Crystal	Space group	Method	Heat of formation [eV/atom]
Ca2MgWN4	Pmn21	GGA-PBEsol	-1.06